Simulation summary

We ran r2SCAN+rVV10 on the etch step (*O)3Si(OH) + HF(g) + NH3(g) → (*O)3SiF + H2O(g) + NH3(g) (HF replacing OH, with NH3 as the proton's relay) on silylated a-SiO2 (OSiMe3: 2.1 nm⁻², OH: 2.1 nm⁻²) (Si center with Si-O distances of 1.60, 1.61, 1.62 and 1.65 Å before reaction, 1.62 Å bond cleaved, 1.45 nm² simulation cell) (remark: this method missed its lab check on barriers; a proton is already shared or passed in the adsorbed state; one patch of a glass that a learned potential made; one site of one small amorphous model) and found that its intrinsic activation barrier (referenced to the adsorbed reactants) is 1.00 eV and its effective activation energy Ea,eff (largest rise from any state to any subsequent state, desorption included) is 1.41 eV.